Within r2SCAN+U, NaV(SO4)F2 (space group P21/c) (remark: the magnetic order is undecided) is found to have a net moment of 0.22 μB per atom.